First-principles data

Task: estimate the HSE06 result for the (100) face of Ca1 Ir1 Ni1 P2 (No. 119) (5.9 Å film) (remark: doubtful: it includes the strain energy of another functional's geometry).
Answer: surface energy σ 0.99 J/m2

Task: estimate the MACE-MPA-0 (machine-learned potential) result for the (0001) face of Mn1 Pt3 Sb8 (No. 148) (7.4 Å film) (remark: not the ground state).
Answer: surface energy σ 0.77 J/m2

Q: What does PBEsol give for the (001) surface of GdS2 (P21/c) (7.8 Å film)?
A: The surface energy σ is 0.83 J/m2.

Q: What does SevenNet-0 (machine-learned potential) give for the (010) surface of Cs2PdS2 (Immm) (11.0 Å film)?
A: The surface energy σ is 0.32 J/m2.

Q: What does HSE06 give for the (110) face of P1 Pd3 Pt1 (No. 12) (10.6 Å film) (remark: doubtful: it includes the strain energy of another functional's geometry)?
A: The surface energy σ is 1.63 J/m2.

Q: What does MS-PBEl give for the (001) face of Mo1 Ta1 W4 (No. 11) (15.5 Å film) (remark: doubtful: it includes the strain energy of another functional's geometry)?
A: The surface energy σ is 3.39 J/m2.

Q: What does HISS give for the (10-10) face of Cu4 Si2 Ti3 (No. 189) (10.5 Å film) (remark: doubtful: it includes the strain energy of another functional's geometry)?
A: The surface energy σ is 2.44 J/m2.

Q: What does r2SCAN give for the (110) face of Ag1 Sn1 (No. 87) (22.5 Å film)?
A: The surface energy σ is 0.41 J/m2.

Q: What does PBEsol+D3 give for the (11-20) face of ordered Mg₀.₅Zn₀.₅S (No. 156) (3.9 Å film) (remark: doubtful: it includes the strain energy of another functional's geometry)?
A: The surface energy σ is 0.61 J/m2.

Task: estimate the PET-OMAD-S (machine-learned potential) result for the (100) face of Ba1 Bi1 Sb1 Zn1 (No. 139) (11.3 Å film).
Answer: surface energy σ 0.54 J/m2

Q: What does HSE06 give for the (100) face of Ag2 Mg1 Si1 Te4 (No. 121) (9.4 Å film) (remark: doubtful: the cells may differ in a second way, such as a distortion that only some of them made, so their differences needn't come from the stated change)?
A: The surface energy σ is 0.55 J/m2.

Task: estimate the PBEsol result for the (110) face of Lu1 Zn2 (No. 74) (7.3 Å film).
Answer: surface energy σ 1.58 J/m2

Task: estimate the PET-OMat-S (machine-learned potential) result for the (100) face of strontium iron rhenium oxide (No. 87) (5.5 Å film).
Answer: surface energy σ 0.75 J/m2

Task: estimate the HSE06 result for the (101) face of Ir2 Rh1 (No. 123) (10.5 Å film) (remark: doubtful: it includes the strain energy of another functional's geometry).
Answer: surface energy σ 2.90 J/m2

Task: estimate the LDA result for the (110) face of Hf1 Ir1 Mo1 Zr1 (No. 216) (9.2 Å film) (remark: doubtful: it includes the strain energy of another functional's geometry).
Answer: surface energy σ 2.75 J/m2

Task: estimate the PET-OMat-S (machine-learned potential) result for the (010) surface of In3GaP3Sb (Amm2) (8.4 Å film).
Answer: surface energy σ 0.58 J/m2